Computed values

formula & space group & case & method & remark & result \\
\hline
titanium monosilicide (TiSi) & Pnma & In substitutional on Si & RPBE on r²SCAN geometries & not checked against measurements & In impurity formation energy, referenced to bulk In and bulk Si 2.36 eV \\
silicon carbide (SiC) & P63mc & Si_C at a 30° C-core Shockley partial on the (0001) basal plane, 4H polytype, Burgers vector 1/3⟨1-100⟩, line along ⟨11-20⟩, glide plane (0001), core structure: glide set, with its core atoms paired along the line, one defect per 12.3 Å of line & HSE06 on r²SCAN geometries & the same calculation in r2SCAN missed its lab check in Si & binding energy to the dislocation (positive = attractive) at a Fermi level 0.46 eV above the VBM 2.76 eV; binding energy to the dislocation (positive = attractive) at a Fermi level 2.39 eV above the VBM 2.35 eV \\
MnCl2(10-14) & - & reaction Mn* + dmpe(g) → Mn(dmpe)* (dmpe = 1,2-bis(dimethylphosphino)ethane) at a top Mn atom (originally bonded to 5 Cl), surface area of 1.58 nm² per cell & rev-vdW-DF2//r²SCAN+rVV10 & not checked against measurements & ΔE_uptake of the ligand -1.91 eV \\
SiH2I on Cl-precovered (5.7 nm⁻²) Ni-terminated δ-Ni2Si(100), b<a<c & - & in-plane cell area 1.05 nm² & r²SCAN+rVV10//rev-vdW-DF2 & the same calculation in rev-vdW-DF2 missed its lab check on clean surfaces & energy of formation from SiH4(g), HI(g) and H2(g) -2.72 eV \\
Al(C2H5)Cl2(ads) → Al(C2H5)Cl(ads) + Cl(ads) on Al/Cu-terminated θ-CuAl2(101) & - & - & harmonic transition-state theory on rev-vdW-DF2 & this method missed its lab check on barriers & decadic logarithm of the forward rate coefficient in s⁻¹ at 200 °C 12.1; decadic logarithm of the forward rate coefficient in s⁻¹ at 300 °C 12.3; decadic logarithm of the forward rate coefficient in s⁻¹ at 400 °C 12.3; log10 kb (s⁻¹ per site, unit coverages) at 300 °C 12.4; log10 of the reaction probability per gas-surface collision at 300 °C 0.0 \\
Al3InAs4 & P-43m & interstitial Cr atom, ordered alloy, at the chemical-potential limit that minimizes the defect formation energy, μ_Cr = -0.02 eV referenced to the element & r²SCAN with HSE06 band edges & a lower state may be missing; the defect may not keep this charge in a larger cell; an unsure finite-size correction; not checked against measurements & E_f(q = +3, EF = E_VBM) 0.64 eV \\
the aqueous cleavage of the Si-Si bond of Si(OH)3-Si(SiH3)2GeH3 (a cluster model of SiGe) by water & - & 3 further explicit waters, in pure water, associative path & ωB97M-V/SMD//B3LYP-D4 & this method missed its lab check & ΔE_elec of the product complex vs. separated reactants -131.3 kJ mol⁻¹ \\
Cu(111) (clean surface) & - & C atom (bonded to 3 H and N; one of 4 alike) of intact adsorbed Mo(NtBu)2(NMe2)2, θ = 0.67 nm⁻² & r²SCAN+rVV10 & - & shortest C–H bond length 1.09 Å; longest C-H bond distance 1.10 Å; C–N bond length 1.47 Å; height z (z = 0 at the top heavy atom of the adsorbate-free surface) 2.8 Å \\
non-crystalline Ga-Zn oxide of metal composition Ga:Zn = 2:1 & - & Ga atom (bonded to 4 O; 3.51 Å from the defect) at an O vacancy (charge 0; the missing O was bonded to 2 Ga and 1 Zn; nearest metals Ga at 1.7 Å, Zn at 1.7 Å, Ga at 2.4 Å, Ga at 3.2 Å and Ga at 3.5 Å) & r2SCAN & such values missed their lab check; a learned potential made the glass & gallium-71 quadrupolar coupling C_Q 25.9 MHz; EFG tensor asymmetry 0.46 \\
nickel monoaluminide (NiAl) & Pm-3m & vanadium diffusion by exchange with a vacancy, replacing aluminum, with an aluminum-site vacancy as its partner & r2SCAN & this method missed its lab check & activation energy of diffusion at a fixed vacancy concentration 2.03 eV \\
a-InGaZnO4 terminated by OH at an areal density of 6.9 nm⁻² & - & band of the Ga-O stretch of O bonded to three Ga and Zn (mixed with the Zn-O stretch of O bonded to three Ga and Zn; one mode per cell) at the reacting site before the step O-GaMe2* + H2O → O-GaMe(OH)* + CH4 (earlier: GaMe3 binds at O-H and loses Me as CH4), in-plane cell area of 1.2 nm² & rev-vdW-DF2 & not checked against measurements; one small patch, and a learned potential made the glass; less sure, as it couples to atoms that were held & per-cell infrared absorption intensity for light polarized normal to the surface 0.2 km/mol \\
wurtzite-type ZnO with lithium substituted on 4.17% and yttrium on 4.17% of the cation sites & - & fully relaxed, one Zn44Li2Y2O48 SQS, uniform switching through the layered hexagonal (P6_3/mmc) structure & r2SCAN & the same calculation in r2SCAN+rVV10 missed its lab check; real films switch at far lower fields & ideal coercive field from the steepest point of the switching energy profile, forward 15.3 MV/cm; intrinsic coercive field from max. dE/dP along the path, backward switching 15.6 MV/cm \\
non-crystalline In-Ga oxide of metal composition In:Ga = 1:5 & - & Ga atom (neighbours O at 1.84, 1.84 and 1.86 Å; H at 1.67 and 1.93 Å; nearest metal In at 2.91 Å; 1.61 Å from the defect) at an O vacancy holding two H (charge 0; as two H on metals; the missing O was bonded to 1 In and 2 Ga; nearest metals Ga at 1.6 Å, Ga at 2.1 Å, In at 2.4 Å, Ga at 3.2 Å and Ga at 3.6 Å) & LAK ΔSCF on r²SCAN geometries & not checked against measurements; a learned potential made the glass & Ga 2p core-level shift (CLS) from the mean Ga binding energy in the pristine film -0.46 eV \\
H2O/2OH defect from one additional water molecule in amorphous In-Ga-Zn-O (cation composition 1:4:1) & - & - & HISS & a learned potential made the glass; not checked against measurements, and a related check on crystals missed & SD over void-adjacent sites of ΔE = E_2OH − E_mol 0.43 eV \\
Al(CH3)3 on Mo(321) with 10.8 preadsorbed F atoms per nm² & - & in-plane cell area 1.11 nm² & rev-vdW-DF2 & a pose with a barely broken bond is lower; an adsorbed state may be short-lived; it may split as it lands & longest intra-adsorbate Al-C bond length 1.99 Å \\
IrCp(CO) adsorbed on Ir(100) & - & - & rev-vdW-DF2 & an adsorbate's ring lies on the surface, and has nearly left its metal & d_min(Ir_ads-Ir_surf) 2.52 Å; d_min(C–Ir), adsorbate C to surface Ir 2.13 Å; max. C-C bond length (adsorbate) 1.51 Å; longest intra-adsorbate Ir-C bond length 2.08 Å; length of the C–O bond in the adsorbed state 1.16 Å \\
amorphous SiBCN with 8% H (modelled as Si28B24N54C8H10) & - & reaction Si-C + CH3OH → Si-OCH3 + H-C of one molecule with one Si-C bond, at one 1.9 Å bond picked as typical, with the attacked Si bonded to 3 N and 1 C, and the leaving C to 2 B and 2 Si at angles of 99°, 107° and 119° to the bond, in the product & r²SCAN+rVV10 & the glass is a bond-switching model & r(Si_attacked–C_leaving) 3.58 Å; d(Si–O) between the attacked atom and the O from the molecule 1.65 Å; O(molecule)–H(transferred) distance 3.65 Å; distance d(C–H) between the leaving and transferred atoms 1.11 Å \\
m-hafnium oxide & - & pair made of a Sn substitutional on Hf and an In substitutional on Hf, charge 0, spin 1/2, about C1 symmetry, nucleus: O with 3 Hf at 2.03 to 2.16 Å, 2.77 Å from the atom with the most spin & HSE06 & a lower, rearranged state exists & site-projected net spin of p character (PAW sphere) 0.046 electrons \\
solid In2(hmds)4Cl2 & - & 2 formula units per primitive cell of the P-1 molecular crystal & rev-vdW-DF2 & - & mean distance between bonded indium and chlorine atoms 2.594 Å; mean distance between bonded indium and nitrogen atoms 2.069 Å; shortest intermolecular H···H distance 1.99 Å; closest intermolecular C···H contact 2.85 Å; closest intermolecular Cl···H contact 2.93 Å \\
bilayer of GaSe-type Ga2SSe (S-Ga-Ga-Se from the bottom) on GaS in AbbA CbbC stacking & - & stacking written from the bottom layer up, anion sites capitalized, lattice mismatch fully accommodated by strain & HSE06 on r²SCAN+rVV10 geometries & not checked against measurements & calculated band gap 2.8 eV \\
a bilayer of SnSSe (Se-Sn-S from the bottom) on ZrS2 midway between AbC AbC and AbC BcA stacking & - & sites lettered from the bottom, anions in capitals, strained to a common lattice & rev-vdW-DF2 & not checked against measurements & potential step ΔV (upper minus lower vacuum) -290.9 mV \\
additional N atom in a-Ru72B28 & - & in one cell, at the highest saddle of the easiest endless path, with nearby atoms Ru 1.90, Ru 1.92, Ru 2.00, Ru 2.03, B 2.05 Å away & r2SCAN & a learned potential made the glass; no mode is imaginary here, as the unstable one also moves the host & wavenumber of the lowest of three localised nitrogen modes in a rigid host 167 cm-1; partial-Hessian vibrational frequency (only the N atom displaced, middle of three modes) 536 cm-1; ω_max of the three N vibrational modes in the frozen-host approximation 742 cm-1 \\
reaction Ni(iPr-dad)2(g) + 38 O3(g) → Ni(s) + 12 CO2(g) + 4 HCN(g) + 38 O2(g) + 14 H2O(g) & - & iPr-dad: 1,4-diisopropyl-1,4-diazabutadiene & ωB97M-V with measured sublimation enthalpies & this method missed its lab check & ΔrH(298 K) -148.66 eV \\
β-Si3N4(0001) with 6.0 Cl and 6.0 NH per nm² & - & etch step (*N)2(*NH)SiCl + HCl(g) + H2O(g) → (*N)2SiCl2···*NH2 + H2O(g) (HCl adding across the Si-N back bond (to *NH), with H2O as the proton's relay), 1.50 nm² cell & RPBE//r²SCAN+rVV10 & not checked against measurements & combined adsorption energy E_ads of both molecules in the pre-reaction complex (negative if favourable) -0.10 eV; reaction energy from separated reactants to separated products 2.46 eV \\